formula & symmetry & system & theory & result \\
\hline
Pd6Ni2V & C2/m & - & r2SCAN with spin–orbit coupling & m_orb(V) for M ∥ b 0.015 μ_B; V orbital moment for magnetization along [0.09 0 1] -0.009 μ_B; Ni orbital moment for magnetization along [0.09 0 1] 0.074 μ_B \\
NiCoTi & P-3m1 & - & r²SCAN & Curie temp. 321 K; mean-field ordering temperature 421 K; Weiss constant θ 421 K; spin-wave stiffness coefficient 675 meV Å²; exchange stiffness constant 8.8 pJ/m \\
BiPt2Pd4 & C2/m & - & r²SCAN & Pt-site Vzz 4.16 ×10²¹ V/m²; EFG asymmetry (Pt) 0.24 \\
AuRh3Y2 & R-3m & recoil-free γ-ray resonance absorption by gold-197 & r²SCAN & Mössbauer quadrupole splitting of gold -2.64 mm/s; Au-site Vzz -24.9 ×10²¹ V/m²; EFG asymmetry (Au) 0.00 \\